wurtzite zinc oxide in P6_3mc, Te(O), charge +1, spin 1/2, about C1 symmetry, nucleus: O with 4 Zn at 1.94 to 1.99 Å, 3.25 Å from the atom with the most spin by PBEsol on HSE06 geometries → ¹⁷O isotropic hyperfine coupling constant -6.66 MHz, anisotropic part b of the ¹⁷O hyperfine interaction (A∥ = a_iso + 2b) -5.90 MHz, ¹⁷O C_Q -1.66 MHz, local spin population from Voronoi analysis 0.036 electrons